Computed values

Crystal  Case  Method  Remark  Bader charge of Si (ground state) [e]  Bader charge of Si (with the core hole, counting its charge) [e]
a-SiO2 with 2.1 OSiMe3/nm² and 2.1 OH/nm²  surface Si atom (bonded to O and 2 C, and to O of the adsorbate; 1.5 Å below the adsorbate-free surface's top heavy atom) beside reacted 2,2,6,6-tetramethyl-3,5-heptanedione (enol) (turned into C12H23O2 (with CH3 from the slab, on Si)), coverage 0.69 per nm²  r2SCAN on r2SCAN+rVV10 geometries  one small patch, and a learned potential made the glass; the surface is metastable, as it has a lower form; other products may be lower  3.01  2.59